Computed values

With LDA on r²SCAN+rVV10 geometries, we obtain for a shorted capacitor of polar (Pca21) HfO2 (001) between RuAl(110) electrodes (8 cation planes thick, CsCl-type RuAl strained to fit the film, abrupt single-domain model, polarization counted from cubic fluorite, polarized from bottom to top, with one O moved from the film's outermost layer into the electrode at the bottom interface, one per 79 Å², neutral cell) (remark: the same calculation in r2SCAN+rVV10 missed its lab check) a net energy of relocating that O atom into the electrode of 2.12 eV.
Calculations on a shorted capacitor of polar (Pca21) Hf0.5Zr0.5O2 (001) between Au(111) electrodes (8 cation planes thick, ordered alloy, fcc Au strained to fit the film, abrupt single-domain model, polarization counted from cubic fluorite, polarized from bottom to top, with one O moved from the film's outermost layer into the electrode at the top interface, one per 79 Å², neutral cell) with PBEsol with a finer k-mesh on r²SCAN+rVV10 geometries (remark: the same calculation in r2SCAN+rVV10 missed its lab check; an electrode reconstructed; the defect may be spread over several sites) yield a net energy of relocating that O atom into the electrode of 3.49 eV.
With r²SCAN+rVV10, we obtain for a short-circuited MoSi₂(001)/HfO₂(001)/MoSi₂(001) capacitor with a ferroelectric Pca2_1 film and Si-terminated electrodes (8 cation planes thick, tetragonal MoSi2 strained to fit the film, abrupt single-domain model, polarization counted from cubic fluorite, polarized from bottom to top, with one O moved from the film's outermost layer into the electrode at the top interface, one per 52 Å², neutral cell) (remark: this method missed its lab check) a net energy of relocating that O atom into the electrode of 4.77 eV.
With PBEsol on r²SCAN+rVV10 geometries, we obtain for the Ti/o-Hf₀.₅Zr₀.₅O₂/Ti stack in short circuit ((001)-oriented Pca2_1 film, (0001)-oriented metal) (8 cation planes thick, ordered alloy, hcp Ti strained to fit the film, abrupt single-domain model, polarization counted from cubic fluorite, polarized from bottom to top, with one O moved from the film's outermost layer into the electrode at the bottom interface, one per 79 Å², neutral cell) (remark: the same calculation in r2SCAN+rVV10 missed its lab check; the film became distorted at an interface) a net energy of relocating that O atom into the electrode of 0.02 eV.
Calculations on a polar Pca2_1 ZrO₂(001) slab between two CoAl(110) electrodes held at the same potential (8 cation planes thick, CsCl-type CoAl strained to fit the film, abrupt single-domain model, polarization counted from cubic fluorite, polarized from bottom to top, with one O moved from the film's outermost layer into the electrode at the top interface, one per 80 Å², neutral cell) with spin-polarized r²SCAN+rVV10 on geometries relaxed without spin (remark: the same calculation in r2SCAN+rVV10 missed its lab check; the electrode is strained by up to 6.5%) yield a net energy of relocating that O atom into the electrode of 2.65 eV.
Calculations on the Zr/o-Hf₀.₅Zr₀.₅O₂/Zr stack in short circuit ((001)-oriented Pca2_1 film, (0001)-oriented metal) (8 cation planes thick, ordered alloy, hcp Zr strained to fit the film, abrupt single-domain model, polarization counted from cubic fluorite, polarized from bottom to top, with one O moved from the film's outermost layer into the electrode at the top interface, one per 79 Å², neutral cell) with LDA on r²SCAN+rVV10 geometries (remark: the same calculation in r2SCAN+rVV10 missed its lab check; the electrode is strained by up to 6.6%; an electrode reconstructed) yield a net energy of relocating that O atom into the electrode of -0.59 eV.
Calculations on a shorted metal-ferroelectric-metal structure of Pca2_1 HfO₂(001) with O-terminated IrO₂(100) as top and bottom electrodes (8 cation planes thick, rutile IrO2 strained to fit the film, abrupt single-domain model, polarization counted from cubic fluorite, polarized from bottom to top, with one O moved from the film's outermost layer into the electrode at the bottom interface, one per 79 Å², neutral cell) with RPBE on r²SCAN+rVV10 geometries (remark: the same calculation in r2SCAN+rVV10 missed its lab check; the electrode is strained by up to 5.1%; includes a slide or shear of the stack; the film became distorted at an interface) yield a net energy of relocating that O atom into the electrode of 4.20 eV.
Calculations on a shorted capacitor of polar (Pca21) HfO2 (001) between IrAl(110) electrodes (8 cation planes thick, CsCl-type IrAl strained to fit the film, abrupt single-domain model, polarization counted from cubic fluorite, polarized from bottom to top, with one O moved from the film's outermost layer into the electrode at the bottom interface, one per 79 Å², neutral cell) with LDA on r²SCAN+rVV10 geometries (remark: the same calculation in r2SCAN+rVV10 missed its lab check) yield a net energy of relocating that O atom into the electrode of 3.02 eV.